First-principles data

AgScS2 [P3m1] was studied in r2SCAN+rVV10, where its magnetic moment equals 0.00 μB per atom.

ScMo3B8 [P6/mmm, #191] was studied in r2SCAN, where its compression modulus equals 284 GPa.

Within anisotropic Eliashberg theory in r2SCAN, Y2PaRu2 [Fdd2, #43] is found to have an anisotropic Migdal–Eliashberg critical temperature Tc calculated with r²SCAN of 7.2 K.

Within DD-r2SCANH, LiCaPO4 [P63] is found to have a calculated E_gap of 9.47 eV.

Zr3Al3C5 [P63/mmc] (wavelength: 690, thickness: 10) was studied in r2SCAN+rVV10, from the optical spectrum, where its free-carrier plasma frequency ωp equals 3.47 eV.

Pr2BC2(103) surface [I4/mmm, #139] was studied in r2SCAN, where its WF equals 3.16 eV.

Sn4Se3S [Pm, #6] (temperature: 600, bands: hse06, carriers: holes, doping: 19) was studied in strained cells' stresses (r2SCAN+rVV10), where its longitudinal modulus CL as entered in AMSET equals 58 GPa.

NiRuSi4 [P4/mmm, #123] was studied in r2SCAN, where its ρ equals 5.43 g/cc, its ΔE vs. competing phases equals 104 meV/atom, its cohesive energy per atom equals 5.29 eV/atom and its DOS at EF equals 0.34 per eV per atom.

Within HSE06, LiZnGaO3 [C222, #21] is found to have a formation energy per atom of -1.90 eV/atom.

Within r2SCAN, CaFe2O4-type BaLa2O4 is found to have a shear modulus G of 42 GPa and a Young's modulus (Y) of 109 GPa.

Within AMSET without the carriers' screening of phonons (r2SCAN's bands fitted to HSE06's, with spin-orbit coupling), CdSb2 [P21/c, #14] is found to have a hole drift mobility μ computed using AMSET at a carrier density of 10¹⁹ cm⁻³ and 300 K of 176 cm² V⁻¹ s⁻¹.

Within HSE06, Al2SiTe [I-42d, #122] is found to have a calculated Eg^dir of 1.59 eV, a ρ of 3.30 g/cc and a ΔE vs. competing phases of 36 meV/atom.